First-principles data

Q: What does PBE give for antiperovskite La3InN (Pm-3m)?
A: The calculated density is 6.67 g/cm^3, the cohesive energy (E_coh) is 4.93 eV atom⁻¹ and the total DOS at the Fermi energy is 0.52 per eV per atom.
In experiments on it, the density is 6.821 g/cm³ (cubic, calculated from X-ray lattice parameter).

Q: What does PBE give for the Ba-Y-In compound BaY4In5 (P4/mmm)?
A: The calculated density is 6.15 g/cm^3, the formation energy with respect to competing phases is 12 meV/atom, the cohesive energy (E_coh) is 3.50 eV atom⁻¹ and the total DOS at the Fermi energy is 0.64 per eV per atom.

Q: What does r2SCAN give for rock-salt ThN (Fm-3m)?
A: The calculated density is 11.83 g/cm^3, the cohesive energy (E_coh) is 7.09 eV atom⁻¹ and the total DOS at the Fermi energy is 0.51 per eV per atom.
In experiments on it, the density is 11.9 g/cm³ and the cohesive energy is 1426 kJ/mol (heats of formation).

Q: What does r²SCAN+rVV10 give for CsPaO3 (cesium protactinium oxide) (C2/m)?
A: The calculated density is 6.33 g/cm^3 and the cohesive energy (E_coh) is 6.51 eV atom⁻¹.